DFT results

We ran GGA-PBEsol on L12 PtAu3 and found that its unit cell dimension a is 4.037 Å, its ρ is 19.84 g cm⁻³, its avg. NN distance r_NN is 2.855 Å and its shortest interatomic distance is 2.855 Å.

We ran r²SCAN on the (010) surface of In3GaSb4 (space group Cm) (6.9 Å film) and found that its conduction band minimum below the vacuum level is 4.38 eV.

When Ti substituting for Hf (Ti_Hf) in HfTaNbC3 (space group #156) (1 in 4) is calculated with GGA-PBE, the substitution energy is 0.35 eV.

We ran LDA on Zr2SnMoTe8 (space group #10) (remark: not the ground state) and found that its electronic density of states near the Fermi level (within about 0.4 eV) is 0.588 states/eV per atom and its max. atomic spin moment m_s is 0.014 μ_B.